Calculated properties

When NaPt3Al (P6/mmm) is calculated with revPBE (remark: doubtful), the density of states within about 0.2 eV of the Fermi level is 0.325 states/eV per atom.
We ran r2SCAN+D3(BJ) on 1T-titanium(IV) selenide (-1% equibiaxial strain in (0001)) and found that its density of states within about 0.2 eV of the Fermi level is 0.243 states/eV per atom, its mean Fermi velocity is 3.598 10⁵ m/s, its energy relative to the unstrained cell is 2.281 meV/atom and its mean in-plane stress, positive in tension is -1.548 GPa.
We ran PBE+D4 on CuLi2Sb (Fm-3m, no. 225) (same cell size and shape as NaLi2Sb) and found that its density of states within about 0.2 eV of the Fermi level is 0.386 states/eV per atom, its mean Fermi velocity is 5.529 10⁵ m/s and its largest spin moment on one atom is 0.000 μB.
We ran r²SCAN on WReSe4 (P-6m2) (at 1 GPa) and found that its density of states within about 0.2 eV of the Fermi level is 0.541 states/eV per atom.